{"formula": "orthorhombic La3IrO7", "sg": "Cmcm", "case": "Pt-on-Ir substitution (PtIr), 1/4 substitution", "xc": "HSE06", "net spin magnetization integrated over the cell [Bohr magnetons]": 7, "maximum site-projected spin moment [Bohr magnetons]": 1.363}
{"formula": "Ni2CuAl", "sg": "R-3m", "case": "Si substituting for Al, 25% Si", "xc": "PBEsol", "remark": "doubtful", "net spin magnetization integrated over the cell [Bohr magnetons]": 1.127, "maximum site-projected spin moment [Bohr magnetons]": 0.287}
{"formula": "trigonal W2CrSe4Te2", "sg": "P3m1", "case": "neutral antisite Te on the W sublattice (TeW) (site 2 of 2), 36-site supercell", "xc": "mBEEF", "remark": "doubtful: the moment doesn't fit the electron count, so bands are partly filled on this k-mesh", "net spin magnetization integrated over the cell [Bohr magnetons]": 11.54, "maximum site-projected spin moment [Bohr magnetons]": 3.125}
{"formula": "copper(I) iodide", "case": "neutral antisite I on the Cu sublattice (ICu) in a sheet, 36-site supercell", "xc": "LDA", "remark": "doubtful: the moment doesn't fit the electron count, so bands are partly filled on this k-mesh", "net spin magnetization integrated over the cell [Bohr magnetons]": 0.927, "maximum site-projected spin moment [Bohr magnetons]": 0.267}
{"formula": "C3N", "sg": "Cmmm", "case": "neutral C vacancy (site 1 of 2), 32-atom cell", "xc": "rVV10", "remark": "doubtful: the moment doesn't fit the electron count, so bands are partly filled on this k-mesh", "net spin magnetization integrated over the cell [Bohr magnetons]": 1.556, "maximum site-projected spin moment [Bohr magnetons]": 0.313}
{"formula": "trigonal Mg2Cd4SeTe5", "sg": "P3m1", "case": "I-on-Te substitution (ITe) (site 1 of 5), 1/15 substitution", "xc": "r2SCAN", "remark": "doubtful: the moment doesn't fit the electron count, so bands are partly filled on this k-mesh", "net spin magnetization integrated over the cell [Bohr magnetons]": 0.555, "maximum site-projected spin moment [Bohr magnetons]": 0.040}
{"formula": "Al2SnO5", "sg": "Cmcm", "case": "neutral Sn vacancy, 48-atom cell", "xc": "r2SCAN", "remark": "doubtful: two programs disagree under PBEsol", "net spin magnetization integrated over the cell [Bohr magnetons]": 4, "maximum site-projected spin moment [Bohr magnetons]": 0.816}
{"formula": "MgO2", "sg": "Pa-3", "case": "Ir substituting for Mg, 1 in 8", "xc": "vdW-DF-cx", "net spin magnetization integrated over the cell [Bohr magnetons]": 1, "maximum site-projected spin moment [Bohr magnetons]": 0.093}